Simulation summary

| formula | symmetry | system | method | result | experiment |
|---|---|---|---|---|---|
| Fe3Al | Fm-3m | +3.6% biaxial strain in the (111) plane | GGA-PBEsol | density of states within about 0.2 eV of the Fermi energy 0.949 states/eV per atom; average band velocity magnitude at E_F 2.371 10⁵ m/s; spin polarization near the Fermi level -49.84 %; maximum spin magnetic moment on a single atom 2.431 μ_B; energy relative to the unstrained structure 37.58 meV per atom; mean biaxial stress (tension positive) 13.87 GPa | unstrained Fe3Al (D03, Fm-3m): ordered moment = 1.46 μB (for Fe, Fe1 site) |
| Rh3Zr | No. 221 | on the lattice of TiRh3 | vdW-DF3-opt2 | density of states within about 0.2 eV of the Fermi energy 0.793 states/eV per atom; average band velocity magnitude at E_F 4.832 10⁵ m/s | - |